| Crystal | Symmetry | System | Theory | Remark | Result |
|---|---|---|---|---|---|
| Al6As4SbP | C222 | - | r²SCAN | - | directionally averaged hole effective mass (harmonic mean) 0.290 m₀; highest Γ-point phonon frequency of the simulation cell 418.1 cm-1; E_mix (ref. Al3As2Sb and Al3As2P, both I-4m2) 4.928 meV per atom |
| rhombohedral InAlO3 | R3c | - | GGA-PBE | doubtful | directionally averaged hole effective mass (harmonic mean) 2.675 m₀ |
| monoclinic Ga2YAl2N5 | Cm | - | GGA-PBEsol | - | directionally averaged hole effective mass (harmonic mean) 0.647 m₀ |
| Li2InGaO4 | P-3m1 | - | revPBE+D3(BJ)+U | - | directionally averaged hole effective mass (harmonic mean) 1.428 m₀ |
| Zn3CdTeSe3 | R3m | - | GGA-PBEsol | - | directionally averaged hole effective mass (harmonic mean) 0.202 m₀; E_mix (ref. Zn3CdTe4 and Zn3CdSe4, both P-43m) 15.20 meV per atom |
| ScInTa2O8 | P2 | - | RPBE | doubtful | directionally averaged hole effective mass (harmonic mean) 2.886 m₀ |
| monoclinic cadmium metastannate | C2/m | - | PW91 | doubtful | directionally averaged hole effective mass (harmonic mean) 1.466 m₀ |
| rhombohedral MgZnGeSiO6 | R3 | - | WC | - | directionally averaged hole effective mass (harmonic mean) 2.871 m₀ |
| NaLiI6O16 | P-4 | - | GGA-PBE | doubtful | directionally averaged hole effective mass (harmonic mean) 3.511 m₀ |
| WMoS2Te2 | - | sheet | GGA-PBEsol | - | directionally averaged hole effective mass (harmonic mean) 3.888 m₀ |
| orthorhombic Sn2SiGeO8 | Pmmm | - | GGA-PBEsol | - | directionally averaged hole effective mass (harmonic mean) 1.669 m₀ |
| hexagonal B4P3N | P6_3mc | - | GGA-PBEsol | - | directionally averaged hole effective mass (harmonic mean) 0.330 m₀; E_mix (ref. BN and BP, both P63mc) 270.8 meV per atom |
| Bi3SbTe6 | Cm | - | r2SCAN+D4 | - | directionally averaged hole effective mass (harmonic mean) 0.157 m₀ |
| Sn2PtSSe5 | Cm | sheet, 1 layer | LDA | doubtful | directionally averaged hole effective mass (harmonic mean) 0.683 m₀ |
| rhombohedral zinc metastannate | R32 | - | r2SCAN+D3(BJ) | - | directionally averaged hole effective mass (harmonic mean) 1.647 m₀ |
| rhombohedral ScAl3O6 | R3 | - | GGA-PBEsol | doubtful | directionally averaged hole effective mass (harmonic mean) 1.023 m₀ |
| tetragonal Cs4F2ICl | P4/m | - | GGA-PBEsol | doubtful | directionally averaged hole effective mass (harmonic mean) 0.831 m₀ |
| In2AlPAs2 | Cm | - | PBE+D3(BJ) | doubtful: the result may owe much to the strain of another method's geometry | directionally averaged hole effective mass (harmonic mean) 0.147 m₀ |
| monoclinic WMoS2Se2 | Pm | - | optB86b-vdW | - | directionally averaged hole effective mass (harmonic mean) 0.846 m₀ |
| monoclinic W2MoS5Se | Cm | 2D sheet, 1 layer | PBE+D3(BJ) | - | directionally averaged hole effective mass (harmonic mean) 0.482 m₀ |
| monoclinic MgZn5S2Se3Te | Pm | - | LDA | - | directionally averaged hole effective mass (harmonic mean) 0.278 m₀ |
| CsGaTeS | Cc | - | GGA-PBE | - | directionally averaged hole effective mass (harmonic mean) 1.595 m₀ |
| triclinic Li2Al2SiGe3O12 | P1 | - | PBE+D3(BJ) | - | directionally averaged hole effective mass (harmonic mean) 2.235 m₀ |
| triclinic Li3Ga2AlSO5 | P1 | - | GGA-PBEsol | - | directionally averaged hole effective mass (harmonic mean) 1.053 m₀; E_mix (ref. Li3Ga2AlO6 and Li3Ga2AlS6, both C2/m) 95.55 meV per atom |
| hexagonal AlGa3B4N4As4 | P-6m2 | - | mBJ | - | directionally averaged hole effective mass (harmonic mean) 0.221 m₀ |
| monoclinic MgCdZnO3 | P2_1/m | - | BLYP | - | directionally averaged hole effective mass (harmonic mean) 0.914 m₀ |
| rhombohedral NaAlSSe | R3m | - | GGA-PBE | doubtful | directionally averaged hole effective mass (harmonic mean) 0.475 m₀ |
| trigonal In3Al2GaN6 | P31m | - | r²SCAN | - | directionally averaged hole effective mass (harmonic mean) 0.427 m₀; Voigt–Reuss–Hill shear modulus 78.86 GPa; E_VRH 204.1 GPa; highest Γ-point phonon frequency of the simulation cell 716.3 cm-1; E_mix (ref. InGaN2 and InAlN2, both P3m1) -1.422 meV per atom; Hill-averaged Poisson ratio 0.294 |
| monoclinic ordered W0.5Mo0.5O3 | Pm | - | GGA-PBE | doubtful | directionally averaged hole effective mass (harmonic mean) 1.752 m₀ |
| rhombohedral Cs2NaGaCl6 | R-3m | - | GGA-PBEsol | - | directionally averaged hole effective mass (harmonic mean) 1.975 m₀ |
| tetragonal Ba2Sr2Hf3ZrO12 | P4mm | - | GGA-PBE | doubtful | directionally averaged hole effective mass (harmonic mean) 1.221 m₀ |
| HfZrGe2O8 | I-4m2 | - | LDA | - | directionally averaged hole effective mass (harmonic mean) 2.295 m₀ |